When Fm-3m Pt(100) on I-42d AgInS2(110) is calculated with r²SCAN+rVV10 (remark: this method failed a lab check: work of separation), the work per unit area to separate the interface into two free surfaces is 2.35 J/m^2. When TiAl(101) deposited on YAlO₃(100) is calculated with r²SCAN+rVV10 (remark: this method failed a lab check: a work of adhesion's change between two substrates), the reversible work per unit area to separate the interface into two free surfaces is 1.95 J/m^2, the adhesion energy W_ad (capped at twice the metal's surface energy) is 1.95 J/m^2 and the wetting angle θ is 92.8 °. When Pnma Sb2Se3(100) on P4/nmm LaCuOSe(102) is calculated with r²SCAN+rVV10, the work per unit area to separate the interface into two free surfaces is 0.541 J/m^2, the shortest film–substrate distance is 2.82 Å and the interface dipole Δ is 0.201 eV. When cubic PbF₂(111) with an orthorhombic RuB₂(100) overlayer is calculated with r²SCAN+rVV10 (remark: this method failed a lab check: work of separation), the work per unit area to separate the interface into two free surfaces is 0.985 J/m^2.